Compound, Symmetry, Method, Electron effective mass m* [m_0]
tetragonal cesium silver bromide (Cs5AgBr4), I4/mmm, DFT-PBEsol, 0.41